Calculated properties

Task: estimate the SCAN result for K3AlP2 [#15].
Answer: conduction-band effective mass 0.34 mₑ

Task: estimate the r2SCAN result for Ru7Pt [#42] (+2% uniaxial strain along [010]).
Answer: theoretical E_gap 0.00 eV